Calculated properties

K14Fe4O13 (space group P21/c) | r²SCAN+U | effective mass of electrons along the crystallographic b axis: 0.66 m0 | conduction-band effective mass normal to that direction: 0.58 m0
K2CoSnO4 (space group I-4) | r²SCAN+U | electron mass m* in the basal (ab) plane: 0.43 m0 | effective electron mass in the c direction: 0.36 m0
C12H2F8N2 (space group P21/c) | r²SCAN+rVV10 | electron effective mass at 10° from [10−1]: 1.0 m0 | effective mass of electrons along the crystallographic b axis: 2.0 m0 | electron effective mass at 23° from [101]: 3.1 m0
C14H10N6O4Zn (space group Cc) | r²SCAN+rVV10 | effective mass of electrons along the crystallographic b axis: 7.9 m0 | me* at 4° from a: 12 m0
BaMg2(AsO4)2 (space group R-3) | r²SCAN | electron mass m* in the basal (ab) plane: 0.44 m0 | effective electron mass in the c direction: 0.51 m0
CsBe2MnCl8 (space group P-1) | r²SCAN+U+rVV10 | electron effective mass at 12° from [110]: 1.6 m0 | electron effective mass at 14° from [10−1]: 2.9 m0 | me* at 27° from the (010) plane normal: 9.1 m0
RbZnNpTe3 (space group Cmcm) | r²SCAN+rVV10 | electron effective mass along [100]: 0.17 m0 | effective electron mass in the c direction: 1.1 m0 | effective mass of electrons along the crystallographic b axis: 2.1 m0
Cd5GeCl12 (space group C2/m) | r²SCAN+rVV10 | electron effective mass along [100]: 0.49 m0 | effective mass of electrons along the crystallographic b axis: 0.49 m0 | out-of-plane (⊥ ab) electron effective mass m*: 0.80 m0